{"compound": "free-standing Hf0.5Zr0.5O2 slab (parent phase: monoclinic P21/c, orientation: (001), cation layers: 6)", "system": "alternately stacked Hf and Zr planes, 1 × (3 O removed, 2 N put in their place) per side per 27 Å² cell", "method": "r2SCAN on r2SCAN+rVV10 geometries", "remark": "not checked against measurements", "surface formation energy (mean of both faces, relative to the crystal and free NH3 and H2O at 0 K) [J/m2]": 5.04, "E_form referenced to monoclinic P21/c bulk and free molecular NH3 and H2O at 0 K [meV per cation]": 1395.9, "energy of the parent bulk crystal relative to the bulk monoclinic (P21/c) phase [meV per cation]": 0.3, "formation energy from the clean slab per 2 N substituted for 3 O (NH3 consumed, H2O released, negative if exothermic) [eV]": 5.601, "absolute vacuum-level difference between the two surfaces [eV]": 0.07}
{"compound": "unsupported 5-cation-layer HfO2 (111) slab cleaved from the centrosymmetric orthorhombic Pbcn phase", "system": "2 adsorbed H2O per face per 48 Å² surface unit cell, indices based on a 4.9 × 5.7 × 5.2 Å unit cell", "method": "PBEsol on r2SCAN+rVV10 geometries", "remark": "the same calculation in r2SCAN+rVV10 missed its lab check", "surface formation energy (mean of both faces, relative to the crystal and free H2O at 0 K) [J/m2]": 0.15, "adsorption energy per H2O relative to the bare film (negative if favorable) [eV]": -1.830}
{"compound": "a free-standing (112) film of 8 cation layers cut from tetragonal (P42/nmc) ZrO2", "system": "indexed on a 3.6 × 3.6 × 5.2 Å cell, with 1 × (O added as a peroxide) on each face per 37 Å² cell", "method": "PBEsol on r2SCAN+rVV10 geometries", "remark": "not checked against measurements", "surface formation energy (mean of both faces, relative to the crystal and free O2 at 0 K) [J/m2]": 1.34, "E_rel w.r.t. monoclinic P21/c bulk and O2(g) at 0 K [meV per cation]": 466.5, "energy of the parent bulk crystal relative to the bulk monoclinic (P21/c) phase [meV per cation]": 78.7, "reaction energy per O added to the bare film as a peroxide from O2 (negative if favourable) [eV]": -0.568, "absolute vacuum-level difference between the two surfaces [eV]": 0.00}